DFT results

compound  system  functional  remark  initial-state O 1s binding-energy shift (relative to its element's mean in the defect-free film) [eV]  initial-state O 1s binding-energy shift (relative to the same atom without the defect) [eV]
amorphous InGaZnO4 of low density (5.24 g/cm³)  O atom (bonded to 2 In, 1 Ga and 1 Zn; 3.96 Å from the defect) at interstitial H (charge -1; as a hydroxyl; nearest metals Zn at 2.5 Å, In at 2.7 Å, In at 2.7 Å, Zn at 3.1 Å and In at 3.3 Å)  r²SCAN  not checked against measurements; a learned potential made the glass; it may ionize in a larger cell; metals trap two of the electrons, and in HSE06 such forms are almost never as stable as charge +1; includes a lasting rearrangement of the glass; without the cell's charged background, about 0.2 eV higher per unit of positive charge; with the core hole its sign may differ  -0.07  0.26